Calculated properties

Formula, Case, Theory, Distance from Ga to O (the 5th nearest O) [Å], Stretching force constant between Ga and O (the 5th nearest O) [eV/Å²], Distance from Ga to O (the 6th nearest O) [Å], Stretching force constant between Ga and O (the 6th nearest O) [eV/Å²]
cassiterite (stannic oxide), "gallium-for-tin substitution, defect charge of +1", DFT-PBEsol, 2.06, 1.4, 2.32, 0.6